B3As2Sb (I-4m2), +6.75% shear strain between [001] and [110]
functional: PET-OMAD-S (machine-learned potential)
average lattice thermal conductivity at room temperature: 199.5 W m⁻¹ K⁻¹
κ_L (⊥ c, 300 K): 233.5 W m⁻¹ K⁻¹
directionally averaged lattice thermal conductivity at room temperature without isotope scattering: 221.7 W m⁻¹ K⁻¹

SrCa4CdS6 (C2/m)
functional: PBEsol
V/N: 22.6 Å3/atom

Hg2MgO3 (P-3m1, #164), on the lattice of MgCd2O3
functional: WC
density of states N(E) averaged over approximately E_F ± 0.2 eV: 0.202 states/eV per atom

C2BiSbO6 (R3m, #160)
functional: optPBE-vdW
ΔH_f: -1.33 eV atom⁻¹